[LAK] L12 Pt₃Fe (remark: not the ground state): density of states within about 0.2 eV of the Fermi level = 0.508 states/eV per atom, mean Fermi velocity = 5.267 10⁵ m/s, spin polarisation near the Fermi level = -35.45 %, largest spin moment on one atom = 3.612 μB; vs observed: ordered moment = 3.3 μB (for Fe)
[PBE+D3(BJ)] rhenium tungsten sulfide ReWS₄ in P-6m2, hexagonal: density of states within about 0.2 eV of the Fermi level = 0.598 states/eV per atom
[rSCAN] wurtzite MgTe in P63mc: hole mass (harmonic mean over directions) = 0.504 m_e
[GGA-PBE] lead cobalt mercury oxide Pb₂CoHgO₄ in P4/mmm, tetragonal: net magnetic moment = 0.23 μB/atom
[PBE+D3(BJ)] copper tin oxide CuSnO₂, two-dimensional structure, uniaxial strain of +2% parallel to the shortest primitive vector, no Poisson relaxation: energy relative to the unstrained cell = 3.081 meV/atom, uniaxial stress, positive in tension = 1.310 N/m
[PET-OMAD-S (machine-learned potential)] ordered Sn₀.₃₇₅Si₀.₆₂₅ in P3m1, trigonal: shear modulus (Hill average) = 33.09 GPa, Young's modulus (Hill average) = 84.47 GPa, elastic constant C11 = 108.6 GPa, elastic constant C12 = 45.06 GPa, elastic constant C13 = 31.83 GPa, elastic constant C33 = 132.6 GPa
[GGA-PBE] zirconium cobalt germanide Zr₄Co₇Ge₆ in Im-3m, cubic: lattice constant a = 7.883 Å
[PBE+U] Ba2Mg2CoF10 in C2/m: net magnetic moment = 0.00 μB/atom
[EAM (force field)] Au2Pb in Fd-3m, +3.6% biaxial strain in the (110) plane, other dimensions held: lowest optical phonon at the zone centre (negative if imaginary) = 35.12 cm⁻¹
[r²SCAN] ordered InAs₀.₅P₀.₅ in P3m1, trigonal, (0001) biaxial strain, ε = +2%: lattice constant a = 4.322 Å, lattice constant c = 6.896 Å, density = 4.993 g/cm³, mean distance to the nearest neighbour = 2.602 Å, shortest distance from P to its first shell of neighbours = 2.573 Å, longest distance from P to its first shell of neighbours = 2.615 Å
[RPBE] RhCoAl2 in P4/mmm, +1.5% uniaxial strain along [100]: lowest optical phonon at the zone centre (negative if imaginary) = 151.4 cm⁻¹
[GGA-PBEsol] GeSi₂O₆ in C222, orthorhombic: calculated band gap = 4.58 eV
[LDA] WS₂ (tungsten disulfide), two-dimensional structure: calculated band gap = 0.00 eV
[GGA-PBEsol] Bi₂VSbO₈ in I-4, tetragonal: formation energy = -1.70 eV/atom
[HSE] CsKNiF6 in F-43m, on the lattice of CsRbNiF6: calculated smallest direct gap = 4.420 eV
[SevenNet-l3i5 (machine-learned potential)] ordered Zr₀.₅Ti₀.₅O₂ in I-4m2, tetragonal: volume = 13.3 Å³/atom